Simulation summary

CoCrAs2 (space group Pmn21, #31) by DFT (PBEsol) → frequency of the lowest Γ-point optical mode (negative values denote imaginary frequencies) 113.1 cm-1
Ta2VRu5 (space group Pbam, #55) by DFT (PBEsol) → frequency of the lowest Γ-point optical mode (negative values denote imaginary frequencies) 64.34 cm-1
IrRhZn4Si2 (space group P-6m2, #187) by PET-MAD-S 1.6 (machine-learned potential) → frequency of the lowest Γ-point optical mode (negative values denote imaginary frequencies) 74.66 cm-1
YAlC (space group Cmcm, #63) by PET-OMAD-S (machine-learned potential) → frequency of the lowest Γ-point optical mode (negative values denote imaginary frequencies) 156.5 cm-1
Mn2Co3Si (space group Cmmm, #65) by PET-OMat-S (machine-learned potential) → frequency of the lowest Γ-point optical mode (negative values denote imaginary frequencies) 130.5 cm-1
SrMnPdAs2 (space group I-4m2, #119) by DFT (r2SCAN) → frequency of the lowest Γ-point optical mode (negative values denote imaginary frequencies) 61.46 cm-1
HfTa2Ge2 (space group P4/mbm, #127) by DFT (PBEsol) → frequency of the lowest Γ-point optical mode (negative values denote imaginary frequencies) 87.67 cm-1
FeRhPd (space group P4/nmm, #129) by PET-OMat-S (machine-learned potential) → frequency of the lowest Γ-point optical mode (negative values denote imaginary frequencies) 99.77 cm-1
ScTi2N3 (space group Immm) by PET-MAD-S 1.6 (machine-learned potential) → frequency of the lowest Γ-point optical mode (negative values denote imaginary frequencies) 224.7 cm-1
CdZn2STe2 (space group P3m1) by Stillinger-Weber (force field) → frequency of the lowest Γ-point optical mode (negative values denote imaginary frequencies) 53.87 cm-1
Au3InSbBi (space group P21/m, #11) by DFT (PBEsol) → frequency of the lowest Γ-point optical mode (negative values denote imaginary frequencies) 25.60 cm-1
LaIrSbO (space group P4/nmm) by SevenNet-l3i5 (machine-learned potential) → frequency of the lowest Γ-point optical mode (negative values denote imaginary frequencies) 47.39 cm-1
YScAl2N4 (space group R3m, #160) by DFT (PBEsol) → frequency of the lowest Γ-point optical mode (negative values denote imaginary frequencies) 129.8 cm-1
LaGa2Ge2 (space group P-3m1, #164) by PET-OMat-S (machine-learned potential) → frequency of the lowest Γ-point optical mode (negative values denote imaginary frequencies) 69.39 cm-1
Au8Ga3Sn2 (space group C2/m) by DFT (PBEsol) → frequency of the lowest Γ-point optical mode (negative values denote imaginary frequencies) 31.57 cm-1
Ti2Zn5Si (space group Pbam, #55) by DFT (PBEsol) → frequency of the lowest Γ-point optical mode (negative values denote imaginary frequencies) 85.34 cm-1
Zr4CoAg (space group P4/mcc, #124) by DFT (PBEsol) → frequency of the lowest Γ-point optical mode (negative values denote imaginary frequencies) 70.17 cm-1
Hf2MoPtSi2 (space group Pmc21, #26) by DFT (PBEsol) → frequency of the lowest Γ-point optical mode (negative values denote imaginary frequencies) 88.82 cm-1
Sr2CuGa (space group R3m, #160) by PET-MAD-S 1.6 (machine-learned potential) → frequency of the lowest Γ-point optical mode (negative values denote imaginary frequencies) 80.54 cm-1
TiGeTe6 (space group C2/m) by PET-OMat-S+D3(BJ) (machine-learned potential) → frequency of the lowest Γ-point optical mode (negative values denote imaginary frequencies) 23.14 cm-1
Al2Ge2O7 (space group P21/c, #14) by MACE-MPA-0 (machine-learned potential) → frequency of the lowest Γ-point optical mode (negative values denote imaginary frequencies) 58.36 cm-1
Sc6RuCo (space group I4/mmm, #139) by DFT (r2SCAN) (remark: doubtful) → frequency of the lowest Γ-point optical mode (negative values denote imaginary frequencies) 67.22 cm-1
Zr2TaGe2 (space group P4/mbm) by PET-OMAD-S (machine-learned potential) → frequency of the lowest Γ-point optical mode (negative values denote imaginary frequencies) 90.11 cm-1
Ba4CaZn (space group P4/mmm, #123) by AM05 → frequency of the lowest Γ-point optical mode (negative values denote imaginary frequencies) 31.90 cm-1